- ordered In₀.₃₇₅Ga₀.₂₅Al₀.₃₇₅As [Cm], Zn incorporated on the Ga sublattice (site 1 of 2), 1/6 substitution: DFT-HSE06 theoretical maximum gap around the Fermi energy 1.113 eV, theoretical HOMO-LUMO gap 0.000 eV
- Li2AlBS4 [I-4], Si substituting for B, 1 in 8: HSEsol (remark: doubtful: the cell isn't fully relaxed) theoretical maximum gap around the Fermi energy 3.526 eV, theoretical HOMO-LUMO gap 0.210 eV, net spin magnetization integrated over the cell 1 μ_B, largest atomic spin magnetic moment 0.226 μ_B
- n = 2 Ruddlesden–Popper Sr₃Ti₂O₇, Pb incorporated on the Ti sublattice, 1/4 substitution: DFT-HSE06 theoretical maximum gap around the Fermi energy 3.612 eV, theoretical HOMO-LUMO gap 3.612 eV; vs expt.: undoped Sr3Ti2O7 (layered perovskite, I4/mmm): band gap = 3.2 eV
- ordered In₀.₁₂₅Ga₀.₇₅Al₀.₁₂₅N [F4̄3m], neutral Al-on-Ga antisite defect, cell size N_atoms = 32: DFT-HSE06 theoretical maximum gap around the Fermi energy 2.768 eV, theoretical HOMO-LUMO gap 2.768 eV
- LiInW₂O₈ [C2/c], P incorporated on the O sublattice (site 4 of 4), 1/32 substitution: vdW-DF-C09 (remark: doubtful) theoretical maximum gap around the Fermi energy 0.936 eV
- ZnReF₆ [R3̄], Ag incorporated on the Zn sublattice, 1/4 substitution: DD-RSH-CAM theoretical maximum gap around the Fermi energy 4.745 eV, theoretical HOMO-LUMO gap 0.000 eV, net spin magnetization integrated over the cell 11 μ_B, largest atomic spin magnetic moment 1.912 μ_B
- tetragonal AgInS₂, Zr incorporated on the In sublattice, 1/8 substitution: HISS theoretical maximum gap around the Fermi energy 1.879 eV, theoretical HOMO-LUMO gap 0.180 eV, net spin magnetization integrated over the cell 1 μ_B, largest atomic spin magnetic moment 0.532 μ_B; vs expt.: undoped AgInS2 (chalcopyrite, I-42d): band gap = 1.9 eV (direct, at unspecified low temperature, electroreflectance)
- In7AlP7As [Pm], neutral As-on-P antisite (site 2 of 7), 32-atom cell: DFT (LDA) theoretical maximum gap around the Fermi energy 0.385 eV, theoretical HOMO-LUMO gap 0.385 eV
- LiNbO3-type MgTiO₃, Fe incorporated on the Mg sublattice, 1/8 substitution: DFT-PBEsol theoretical maximum gap around the Fermi energy 0.997 eV, theoretical HOMO-LUMO gap 0.236 eV; vs expt.: undoped MgTiO3 (R-3): band gap = 3.7 eV (298 K)
- AgAlGeSe₄ [I4̄]: ωB97X theoretical maximum gap around the Fermi energy 6.805 eV, theoretical HOMO-LUMO gap 6.805 eV; vs expt.: AgAlGeSe4 (phase not stated): band gap = 2.02 eV
- TaCl₄ [C2/m]: GW (G0W0 from HSE06) theoretical maximum gap around the Fermi energy 3.025 eV, theoretical HOMO-LUMO gap 3.025 eV
- alpha-BaHfP₂O₈: DFT-PBEsol theoretical maximum gap around the Fermi energy 4.971 eV, theoretical HOMO-LUMO gap 4.971 eV